In2Rh2Sn (P-3m1) | r2SCAN meta-GGA | a-axis length 4.458 Å | unit cell dimension c 5.556 Å | ρ 9.625 g/cc | nearest-neighbor distance averaged over all atoms 2.719 Å | shortest nearest-neighbor distance 2.695 Å
Ga6InP7 (R3m), point defect Pb_Ga (site 1 of 6), 1/18 substitution | r2SCAN meta-GGA | a-axis length 3.927 Å | unit cell dimension c 67.55 Å | ⟨d⟩ from the doped site to its 4 NNs 2.667 Å | relative variation of the volume per atom 2.289 %
B2Co2Gd, (101)-oriented film, with a thickness of about 10 Å | GGA-PBEsol | a-axis length 3.518 Å | lattice parameter b 10.05 Å | nearest-neighbor distance averaged over all atoms 2.120 Å | out-of-plane distance between the outermost atoms 8.596 Å
ScVO4 (scandium vanadate) (C2/c), point defect Hf_Sc, 1/4 substitution | r2SCAN meta-GGA | a-axis length 6.890 Å | lattice parameter b 10.57 Å | unit cell dimension c 4.871 Å | ⟨d⟩ from the doped site to its 8 NNs 2.183 Å | relative variation of the volume per atom -0.317 %
NNb3Si (Cmcm) | r2SCAN meta-GGA | a-axis length 3.317 Å | lattice parameter b 10.40 Å | unit cell dimension c 8.175 Å | ρ 7.559 g/cc | nearest-neighbor distance averaged over all atoms 2.257 Å | shortest nearest-neighbor distance 2.133 Å
Fe3Ni11PdPt (Pmm2), point defect Al_Fe (site 1 of 3), 1/6 substitution | r2SCAN meta-GGA | a-axis length 3.573 Å | lattice parameter b 7.158 Å | unit cell dimension c 7.157 Å | ⟨d⟩ from the doped site to its 12 NNs 2.553 Å | relative variation of the volume per atom 0.113 %
HgI2, sheet | r2SCAN meta-GGA | a-axis length 8.944 Å | out-of-plane distance between the outermost atoms 6.609 Å
Ba4P2S (I4_1/amd) | r2SCAN meta-GGA | a-axis length 9.446 Å | unit cell dimension c 13.32 Å
Al2CoCrPt2Ti2 (P-4m2), point defect Cu_Pt (site 1 of 2), 1/8 substitution | r2SCAN meta-GGA (remark: doubtful) | a-axis length 4.267 Å | unit cell dimension c 6.097 Å | ⟨d⟩ from the doped site to its 8 NNs 2.588 Å | relative variation of the volume per atom -0.467 %
CSiTaV (P-3m1) | r2SCAN meta-GGA | a-axis length 3.087 Å | unit cell dimension c 12.10 Å
HfSTe (P2_1/m), point defect Br_S, 1/8 substitution | r²SCAN+D3(BJ) | a-axis length 6.552 Å | lattice parameter b 3.811 Å | unit cell dimension c 6.709 Å | ⟨d⟩ from the doped site to its 3 NNs 2.812 Å | relative variation of the volume per atom 0.376 %
CMgTi2 (P6_3/mmc) | r2SCAN meta-GGA | a-axis length 3.092 Å | unit cell dimension c 14.93 Å